First-principles data

Formula	Theory	Remark	Energy of the doublet relative to the quartet [kJ/mol]
gaseous Ru(OH)F4	PBE0-D3(BJ)//ωB97X-D3(BJ)	-	27.8
gaseous Rh(NH2)2F4	PBE0-D3(BJ)//ωB97X-D3(BJ)	the doublet is spin-contaminated, so the true gap may be twice this	43.0